According to TM, Mo substituting for Nb in Nb2Cr3Fe [R-3m] (1 in 8) (remark: doubtful: it includes the strain energy of another functional's geometry) has a ΔE_sub of 0.37 eV.
At the DFT (LDA) level, a neutral Ge-on-Sn antisite (site 2 of 2) in SnGeTe2 [Pm] (32-atom cell, from the pure elements) (remark: doubtful: it includes the strain energy of another functional's geometry) shows a formation energy of 0.38 eV.
At the DFT-HSE06 level, a tetragonal Cs₂AgF₄(001) slab (14.4 Å thin film) shows a DOS within ~0.2 eV of EF of 0.397 states/eV per atom.
According to r2SCAN+SOC, Cu₇Zn [No. 225] has a DOS within ~0.4 eV of EF of 0.278 states/eV per atom.
At the DFT-PBEsol level, Pb₂CdSSe₂ [No. 44] shows an atomic volume of 25.4 Å³/atom.
According to BEEF-vdW, Y₅RuAg₄ [No. 123] has a DOS within ~0.2 eV of EF of 0.711 states/eV per atom.
According to DFT-HSE06, CoNi2Cu3Al6 [Cmmm] has a DOS within ~0.4 eV of EF of 0.193 states/eV per atom, a spin polarization P close to the Fermi level of -12.79 % and a maximum spin magnetic moment on a single atom of 1.377 Bohr magnetons.
According to r2SCAN+D4, a neutral Cu interstitial in Rb₂As₃ [No. 69] (30-atom simulation cell, Rb-rich chemical potentials) has a formation energy of 1.51 eV.
According to DFT-r2SCAN, a MgZr₂Au₃(101) slab [No. 123] (11.9 Å thin film) has an E_vac − EF of 3.93 eV.
At the DFT-PBEsol level, Mg3Zn2Cd4Se9 [Cm] shows an E_form of -0.80 eV/atom.
At the DFT-PBEsol level, ScSbTe [No. 62] shows an atomic volume of 24.5 Å³/atom.
According to DFT-r2SCAN, a neutral In vacancy in ScIn2AlN4 [Amm2] (32-atom cell) has an average nearest-neighbor outward relaxation at the defect site of 0.158 angstrom and a largest host-atom relaxation distance of 0.291 angstrom.